Within rev-vdW-DF2, free-standing single layer of 1T-SnS2 with one adsorbed hydrogen atom (remark: not checked against measurements) is found to have a zero-charge defect formation energy, H2 gas reservoir of 0.63 eV.
Within HSE06 on r²SCAN geometries, an In atom (bonded to 6 O at 2.03 to 2.22 Å) in non-crystalline In–Ga–Zn oxide with [In]:[Ga]:[Zn] = 2:1:1 (undefected host, quenched structure no. 3) (remark: such values missed their lab check, which had only other elements; a learned potential made the glass) is found to have a quadrupole coupling constant C_Q of ¹¹⁵In of -123 MHz.
Within r²SCAN+rVV10, the reaction Al-N + H2O → Al-OH + H-N of one molecule with one Al-N bond in amorphous Al3O3N (at one 1.89 Å bond picked as typical, with the attacked Al bonded to 2 O and 2 N, and the leaving N to 4 Al at angles of 95°, 105° and 127° to the bond, in the product) (remark: a learned potential made the glass; other bonds change too; the molecule falls apart with no barrier; the attacked bond doesn't fully break) is found to have an atoms-in-molecules (AIM) charge on the Al undergoing attack of 2.47 e, a Bader charge on the leaving N atom of -2.00 e, a Bader effective charge of the O atom originating from the molecule of -1.51 e and a Bader charge q(H) of the transferred atom of 0.39 e.
Within r²SCAN+rVV10, the band of the Si-H stretch of SiH2 bonded to two Si (2 modes per cell) at the reacting site after the step Si2H6(g) → Si2H5* + H* (at the two atoms of one dimer (bare Si and bare Si)) on clean Si(001)-2×1 (2.4 nm² cell) (remark: the product may have lower forms) is found to have a harmonic band position averaged over modes with intensities as weights of 2182 cm^-1, a fundamental frequency in the Morse oscillator model of 2103 cm^-1 and a harmonic frequency ω of the deuterated analog (D for H) of 1567 cm^-1.
the aqueous reaction SiF2NH(SiH2NH)2 (ring cluster model of silicon nitride) + H3O⁺ with acid hydrolysis of the Si–N bond at SiF2-NH (3 extra explicit H2O, [etchant] = 1 M, associative alternative to the lowest pathway found) was studied in r²SCAN-D4/SMD//B3LYP-D4 (remark: this method missed its lab check; rough, as a constrained structure stands in for a saddle; ωB97M-V's Si-N barriers are far below those from measured etch rates), where its largest free energy barrier at 25 °C measured from the reactants or any preceding minimum equals 64.4 kJ/mol.
La-doped wurtzite Al0.75Sc0.25N with La on 8.33% of cation sites ((0001) thin film under -1% biaxial strain, one quasirandom Al32Sc12La4N48 supercell) was studied in r²SCAN+rVV10 (remark: not checked against measurements), where its a-axis lattice constant equals 3.259 Å and its c-axis lattice constant equals 5.143 Å.
Zr on Y's site in rhombohedral YOF (R-3m) (in the growth that favours it most, with chemical potentials relative to the elements of -0.39 eV for Zr and -1.76 eV for Y) was studied in r²SCAN with HSE06 band edges (remark: not checked against measurements), where its defect formation energy at the valence band maximum (q = +1) equals -4.14 eV, its defect formation energy at the valence band maximum (q = 0) equals 1.38 eV, its defect formation energy at the valence band maximum (q = -1) equals 7.29 eV, its defect formation energy at the valence band maximum (q = -2) equals 13.60 eV, its defect formation energy at the valence band maximum (q = -3) equals 20.05 eV and its defect formation enthalpy with the Fermi energy at midgap equals -0.82 eV.
Within ωB97M-V//ωB97X-D3(BJ), the gas-phase dissociation MoCl3(OiPr)⁻ → MoCl2(OiPr)⁻ + Cl (remark: not checked against measurements) is found to have a D(0 K) of 4.09 eV.
A surface O atom (bonded to 3 Hf, and to Hf of the adsorbate; 1.3 Å below the adsorbate-free surface's top heavy atom) beside the adsorbed product of the step O-Hf(NEtMe)3* → O-Hf(NEtMe)(NMeCHMe)* + HNEtMe (earlier: Hf(NEtMe)4 binds at O-H and loses NEtMe as HNEtMe) on hydroxylated (-111) surface of monoclinic HfO2 with 2.3 terminal and 2.3 bridging OH groups per nm² (surface coverage 0.76 nm⁻²) was studied in PBEsol ΔSCF on r²SCAN+rVV10 geometries (remark: its lab check passed, but had no case like this; the product may have lower forms), where its O 1s binding energy (referenced to the vacuum level of the adsorbate-free surface, calibrated to one measured line) equals 535.59 eV and its XPS chemical shift of O 1s from the substrate component equals 0.24 eV.
Li2PtIn (F-43m) (no grain boundaries, completely diffuse surface scattering, orientation average) was studied in RPBE + a Boltzmann size-effect model (remark: not checked against measurements; its bulk resistivity comes from a calculation that missed its lab check), where its resistivity of a 5 nm wide square wire at 295 K equals 29.6 uOhm cm, its resistivity of a 10 nm wide square wire at 295 K equals 19.9 uOhm cm, its resistivity of a 20 nm wide square wire at 295 K equals 15.0 uOhm cm and its resistivity of a 50 nm wide square wire at 295 K equals 12.2 uOhm cm.
the formation of [Ga(OH)4]⁻ from aqueous [Ga(OH)3(H2O)2] with release of H2O and H⁺ was studied in DLPNO-CCSD(T)/CBS//B3LYP-D4 plus ωB97M-V/SMD solvation with no outer waters and a literature proton hydration energy (remark: the same calculation in ωB97M-V/SMD missed its lab check; the method's mean absolute error on like measurements is 4.4 log units), where its acid dissociation constant (pKa) at 25 °C equals 2.4.
a single Ni adatom on uncoated AlN(10-10) was studied in rev-vdW-DF2 (remark: the same calculation in r2SCAN+rVV10 missed its lab check on barriers; functionals disagree on its spin), where its activation energy for adatom hopping along the easiest direction equals 0.378 eV and its hopping diffusion barrier along the second easiest direction equals 1.516 eV.